Computed values

Q: What does r2SCAN meta-GGA give for an O atom (bonded to 3 In; to 3 In and 1 Zn without the defect; 2.47 Å from the defect) at an O vacancy holding one H (charge -1; as H on metal; the missing O was bonded to 4 In; nearest metals In at 1.9 Å, In at 2.0 Å, In at 2.5 Å, In at 2.7 Å and Ga at 3.6 Å) in amorphous InGaZnO4 with a low mass density of 5.53 g cm⁻³ (remark: such values missed their lab check; a learned potential made the glass; metals trap two of the electrons, and in HSE06 such forms are almost never as stable as charge +1; includes a lasting rearrangement of the glass)?
A: The ¹⁷O C_Q is -4.39 MHz and the asymmetry parameter of the nuclear quadrupole interaction is 0.39.

Task: estimate the transition-state theory on HSE06-D3(BJ)//r2SCAN+rVV10 result for the reaction [C2H3O2]* + Ru(acac)3 → acac* + [C2H3O2]Ru(acac)2 (Ru(acac)3 = tris(acetylacetonato)ruthenium) at a full inhibitor layer of acetic acid (bound by AcOH + OH* → C2H3O2* + H2O; 3.4 per nm²), less one molecule per cell, on amorphous SiO2 with 4.1 OH per nm² (1.45 nm² cell, gas at 10 Pa) (remark: not checked against measurements; crowded by its periodic images; one patch of a glass that a learned potential made; the slab has a lower form; with estimated vibrations).
Answer: log10 of the first-order rate constant for reaction of the adsorbed species, in s⁻¹, at 250 °C -12.8

Task: estimate the RPBE ΔSCF on r2SCAN+rVV10 geometries result for a C atom (bonded to 3 H and N; C-N 1.42 Å; one of 2 alike) of intact adsorbed ZrCp(NMe2)3 on Ru(0001)-(2×2) with 0.25 ML of O in hcp sites (coverage 0.99 per nm²) (remark: not checked against measurements).
Answer: C 1s binding energy shift relative to C bonded to 3 H and N in gas-phase CpZr(NMe2)3, with the work function of the adsorbate-free surface added -0.77 eV

Task: estimate the r2SCAN meta-GGA result for C at the O position (C_O) in monoclinic HfO2 (space group P21/c) (on the O site with 3 Hf neighbours at a mean 2.08 Å, net spin 1 μB at charge +1 and 0 μB at charge 0, in a metastable form at charge 0) (remark: it has rearranged away from the named sites; one charge is never the lowest (negative U); such energies were too low in their lab check).
Answer: E_em for electron capture at q = +1 (vertical, if radiative) 0.67 eV and vertical excitation energy from the defect level to the CBM, initial charge state 0 3.33 eV